First-principles data

Compound & Space group & Functional & Result \\
\hline
RbK₂NaH₄ & Cmcm & r²SCAN & conduction-band effective mass along a 0.56 m₀; c-axis electron effective mass 0.68 m₀; effective electron mass in the b direction 1.2 m₀ \\
tetragonal RbAtCl$_4$ & I4/mcm & r²SCAN+rVV10 & electron mass m* in the basal (ab) plane 1.6 m₀; c-axis electron effective mass 1.1 m₀ \\
monoclinic Rb$_3$PaU$_2$As$_6$ & C2/m & r²SCAN+rVV10 & conduction-band effective mass along a 13 m₀; effective electron mass in the b direction 13 m₀ \\
orthorhombic Rb$_2$AsF$_5$ & Cmcm & r²SCAN & conduction-band effective mass along a 1.0 m₀; effective electron mass in the b direction 1.8 m₀; c-axis electron effective mass 2.5 m₀ \\
hexagonal SrAs & P$\bar{6}$2m & r²SCAN+rVV10 & electron mass m* in the basal (ab) plane 1.1 m₀; c-axis electron effective mass 0.088 m₀ \\
monoclinic BiAuF$_8$ & P2$_1$/m & r²SCAN+rVV10 & effective electron mass in the b direction 1.1 m₀; electron effective mass at 10° from the c axis 3.1 m₀; conduction-band effective mass 10° off the bc-plane normal 9.9 m₀ \\
CsRbCo2Cl8 & P-1 & r²SCAN+U+rVV10 & conduction-band effective mass at 4° from [10$\bar{1}$] 24 m₀ \\
orthorhombic magnesium orthosilicate (Mg$_2$SiO$_4$) & Fddd & r²SCAN & c-axis electron effective mass 0.39 m₀; effective electron mass in the b direction 0.41 m₀; conduction-band effective mass along a 0.42 m₀ \\
orthorhombic MgInVS$_4$ & Imma & r²SCAN & conduction-band effective mass along a 1.2 m₀; c-axis electron effective mass 1.9 m₀; effective electron mass in the b direction 3.6 m₀ \\
Tl4NpS4 & C2/m & r²SCAN+rVV10 & effective electron mass in the b direction 3.0 m₀; conduction-band effective mass at 7° from [10$\bar{1}$] 8.0 m₀; conduction-band effective mass at 11° from [101] 9.9 m₀ \\
monoclinic NaAgCuF$_5$ & C2/c & r²SCAN & electron effective mass at 3° from the c axis 0.94 m₀; effective electron mass in the b direction 11 m₀; conduction-band effective mass 3° off the bc-plane normal 19 m₀ \\
orthorhombic Be$_2$B$_{24}$C & C222 & r²SCAN & c-axis electron effective mass 0.48 m₀; conduction-band effective mass along a 0.84 m₀; effective electron mass in the b direction 1.4 m₀ \\
orthorhombic germania (GeO$_2$) & Fddd & r²SCAN & c-axis electron effective mass 0.41 m₀; conduction-band effective mass along a 0.42 m₀; effective electron mass in the b direction 0.43 m₀ \\
monoclinic RbLaSiSe$_4$ & P2$_1$ & r²SCAN+rVV10 & effective electron mass in the b direction 0.73 m₀; conduction-band effective mass along a 1.2 m₀; effective electron mass along c* 8.5 m₀ \\
trigonal CsSmMgCl$_6$ & P312 & r²SCAN+rVV10 & electron mass m* in the basal (ab) plane 2.7 m₀; c-axis electron effective mass 8.8 m₀ \\
Tl2MnSnCl6 & R-3 & r²SCAN+U+rVV10 & electron mass m* in the basal (ab) plane 0.94 m₀; c-axis electron effective mass 0.56 m₀ \\